Computed values

hydrogen-terminated silicon (110) with one Si-H bond per top-layer atom, etch step (*Si)(*SiH)2SiH + HF(g) → (*Si)(*SiH)2SiF + H2(g) (HF replacing H), 1.25 nm² cell by HSE06-D3(BJ)//r²SCAN+rVV10 with a ωB97M-V cluster correction (remark: not checked against measurements) -> E_ads = E(surface + reactant) − E(surface) − E(reactant) -0.11 eV, energy of the separated products relative to the separated reactants -0.94 eV, energy of the adsorbed products relative to the separated reactants -0.98 eV, desorption energy of the gas-phase product 0.04 eV
α-quartz SiO2(0001) with 9.7 F per nm², etch step (*O)2SiF2 + FNO(g) → (*O)SiF3 + *ONO (FNO breaking the Si-O back bond), 1.44 nm² cell by rev-vdW-DF2//r²SCAN+rVV10 (remark: not checked against measurements) -> E_ads = E(surface + reactant) − E(surface) − E(reactant) -0.16 eV, reaction energy from separated reactants to product 0.29 eV